Simulation summary

Formula	Space group	System	Theory	Result
WTiRu₂O₈	P2/m	-1.5% uniaxial strain along [001]	PET-MAD-S 1.6 (machine-learned potential)	volume 10.7 Å^3/atom
Sn₃S₅Se	P3m1	at 0.5 GPa	PBE+D3(BJ)	electron band mass 0.35 m₀